First-principles data

Compound; System; Method; Remark; Fermi-referenced Ir 4f7/2 XPS binding energy calibrated to a single measured peak [eV]; ΔBE(Ir 4f7/2) vs. the substrate peak [eV]
(2×2) phase of fcc-site O on Ir(111) at 1/4 ML coverage; "surface Ir atom (bonded to 9 Ir, and to Br of the adsorbate; 1.2 Å below the adsorbate-free surface's top heavy atom; one of 2 alike) beside reacted Br2 (split into 2 × Br (on Ir)), coverage 0.98 per nm²"; RPBE ΔSCF on r2SCAN+rVV10 geometries; other products may be lower; 60.54; -0.27